Simulation summary

- NbTiC2 [P4/mmm, no. 123], at 4.5 GPa: GGA-PBE lattice constant a 3.108 Å, lattice constant c 4.386 Å, density 6.459 g/cm³, mean distance to the nearest neighbour 2.193 Å, shortest distance from Nb to its first shell of neighbours 2.193 Å, longest distance from Nb to its first shell of neighbours 2.198 Å
- TaSi3C4 [Pm]: GGA-PBEsol density of states within about 0.2 eV of the Fermi level 0.225 states/eV per atom
- TiSnCa2O6 [Pmm2, no. 25]: LDA (remark: doubtful: it includes the strain energy of another functional's geometry) energy of formation -3.0 eV per atom
- GeSn2 [P-3m1], at 3 GPa: GGA-PBE change in volume -5.975 %
- SiGe5N8 [I-4], +1.5% biaxial strain in the (001) plane: LAK (remark: doubtful) hole mass (harmonic mean over directions) 1.551 m_e
- zinc-blende HfC: PBE0@PBE (remark: doubtful: the step to a band edge, which was taken from another method's bands, may not hold here) theoretical band gap 1.7 eV
- AlYO3 [R32, no. 155]: MACE-MPA-0+D3(BJ) (machine-learned potential) (remark: without LO-TO splitting) top optical phonon 692 cm⁻¹
- Pb3SnTi2O9 [Cmmm], at 3 GPa: GGA-PBEsol (remark: doubtful) mean electron mass 1.16 electron masses